Computed values

According to TASK, V_O with 2 N substituted for 2 adjacent O near the amorphous SiO<sub>2</sub>/amorphous InGaZnO<sub>4</sub> interface (model 2) (0.5 Å into the amorphous InGaZnO4 from interface 2) (remark: one site in one model; the glass itself may hold the carrier; the defect moves or rebonds away from this site; includes a wider rearrangement of the stack; an unsure charge correction; the same calculation in HSE06 missed its lab check) has an ε(+4/+2) − E<sub>VBM</sub>, a-InGaZnO<sub>4</sub> of 0.87 eV and an ε(+2/0) − E<sub>VBM</sub>, a-InGaZnO<sub>4</sub> of 0.82 eV.
According to r2SCAN meta-GGA, O-deficient site (V_O) with added H close to the a-Al<sub>2</sub>O<sub>3</sub>/a-InGaZnO<sub>4</sub> interface (2.4 Å into the amorphous InGaZnO4 from interface 1) (remark: one site in one model; one charge is only metastable; the glass itself may hold the carrier; the passivant doesn't stay bonded at the defect; a nearby site is lower; a lower state of another sort isn't counted; includes a wider rearrangement of the stack; the same calculation in HSE06 missed its lab check) has an ε(+3/+1) − E<sub>VBM</sub>, a-InGaZnO<sub>4</sub> of 1.73 eV.